First-principles data

[rev-vdW-DF2//r²SCAN+rVV10] amorphous SiO2 with 4.1 OH per nm², reaction O-H* + Zr(NMe2)4 → O-Zr(NMe2)3* + HNMe2 (Zr(NMe2)4 = tetrakis(dimethylamido)zirconium) at a full inhibitor layer of (dimethylamino)trimethylsilane (bound by SiMe3(NMe2) + H* → SiC3H9* + C2H7N; 2.8 per nm²), less one molecule per cell,, 1.45 nm² cell (remark: not checked against measurements; from a constrained structure, not a true saddle; one patch of a glass that a learned potential made; the slab has a lower form): ΔE_TS (vs. separated reactants) = -0.36 eV, activation energy from the adsorbed state = 0.33 eV